Ca$_{8}$PtIn$_{2}$ in C2/m, (0 0 1) face, 13.5 Å slab by r2SCAN+SOC → workfunction 2.95 eV
Y$_{5}$PtAu$_{4}$ in P4/mmm, (1 0 1) face, 10.4 Å slab by hybrid DFT (HSE06) → workfunction 3.53 eV
BaPt$_{2}$In in R-3m, (11-20) face, 6.9 Å slab by DFT (r2SCAN) (remark: doubtful) → workfunction 3.60 eV
NiCuSb$_{2}$ in P-3m1, (10-10) face, 3.5 Å slab by DFT (r2SCAN) (remark: doubtful) → workfunction 4.91 eV
HfCoSi in Pnma, (0 0 1) face, 10.5 Å slab by hybrid DFT (HSE06) → workfunction 3.59 eV
H$_{2}$CoO$_{2}$ in P-3m1, atomically thin sheet, 1L nanosheet by DFT (r2SCAN) → workfunction 1.79 eV
Y$_{3}$RuGa$_{3}$Ge$_{2}$ in P-62m, (10-10) face, 17.9 Å slab by DFT (PBEsol) → workfunction 3.24 eV
CoNbGe$_{2}$ in P4/nmm, (1 0 0) face, 12.9 Å slab by DFT (LDA) → workfunction 4.54 eV
BaZnBiSb in I4/mmm, (1 0 0) face, 11.3 Å slab by hybrid DFT (HSE06) → workfunction 3.78 eV
NbPt$_{2}$ in I4/mmm, (1 1 0) face, 11.9 Å slab by hybrid DFT (HSE06) → workfunction 4.89 eV
Ta3WRu2 in P4/mmm, (101) surface, 9.0 Å film by HISS → workfunction 4.32 eV
ScAl$_{2}$Si$_{2}$ in P-3m1, (10-11) face, 9.3 Å slab by r2SCAN+rVV10 → workfunction 3.72 eV
titanium(IV) selenide (TiSe$_{2}$) in Fd-3m, (0 0 1) face, 12.6 Å slab by DFT (r2SCAN) → workfunction 5.60 eV
HfSeTe in P-3m1, atomically thin sheet, 5L by vdW-DF2 (remark: doubtful) → workfunction 4.97 eV
TaV$_{3}$Te$_{8}$ in R-3m, atomically thin sheet, 2L by DFT (LDA) → workfunction 5.04 eV
La$_{3}$IrPt in C2/m, (1 0 0) face, 14.2 Å slab by r2SCAN+SOC → workfunction 2.62 eV
ZrInAl$_{2}$ in I-4m2, (1 0 0) face, 4.0 Å slab by hybrid DFT (HSE06) → workfunction 4.13 eV
RhCoAl$_{2}$ in Fm-3m, (1 1 0) face, 8.2 Å slab by hybrid DFT (HSE06) → workfunction 4.73 eV
NbPd$_{2}$ in I4/mmm, (1 0 0) face, 6.7 Å slab by r2SCAN+D3(BJ) → workfunction 4.35 eV
BaSrPd$_{2}$P$_{2}$ in P-3m1, (11-20) face, 8.3 Å slab by DFT (r2SCAN) → workfunction 3.30 eV
Hf$_{6}$AlN in R-3, (11-20) face, 8.3 Å slab by DFT (PBEsol) → workfunction 3.69 eV
PtV$_{2}$Se$_{6}$ in C2/m, atomically thin sheet, 1L nanosheet by DFT (r2SCAN) → workfunction 5.60 eV
Hf$_{5}$NbRh$_{4}$ in P4/mmm, (1 1 0) face, 4.7 Å slab by hybrid DFT (HSE06) → workfunction 3.95 eV
Mg$_{4}$LaIr$_{2}$ in P4$_{2}$/mnm, (1 0 0) face, 8.4 Å slab by DFT (r2SCAN) → workfunction 3.67 eV
Pt$_{2}$Sn in I4/mmm, (1 0 0) face, 7.8 Å slab by HSEsol → workfunction 4.92 eV
FePt5Zn4 in P4/mmm, (110) surface, 7.9 Å film by optB88-vdW → workfunction 4.54 eV
Zr$_{3}$Au in P4/mmm, (1 1 0) face, 4.5 Å slab by MS-B86bl → workfunction 3.79 eV
Sc4Ag2ZnGa in R-3m, (11-20) surface, 4.7 Å film by hybrid DFT (HSE06) → workfunction 3.70 eV
VMnCoSi in F-43m, (1 1 0) face, 4.0 Å slab by optPBE-vdW (remark: doubtful) → workfunction 4.75 eV
FeCo$_{2}$Pt, (100) thin film, ~7 Å thick, outermost Fe replaced by Mn by hybrid DFT (HSE06) → workfunction 4.26 eV
NaFeH$_{3}$ in P6$_{3}$/mmc, (11-20) face, 7.5 Å slab by DFT (PBEsol) → workfunction 3.43 eV
Y4CuZn2Ga in R-3m, (11-20) surface, 4.9 Å film by hybrid DFT (HSE06) → workfunction 3.34 eV